First-principles data

compound	symmetry	system	method	remark	¹⁷O isotropic hyperfine coupling constant [MHz]	¹⁷O anisotropic HFCC A$_{aniso}$ (A∥ = A$_{iso}$ + 2A_aniso) [MHz]
monoclinic hafnium oxide	P2$_1$/c	Os incorporated on the Hf sublattice, charge +3, spin 1/2, about C1 symmetry, nucleus: O with 1 Os at 1.83 Å and 2 Hf at 2.27 to 2.28 Å, 1.83 Å from the atom with the most spin	r²SCAN on HSE06 geometries	in a test radical the isotropic part was over 25% off the all-electron value	-3.27	-11.9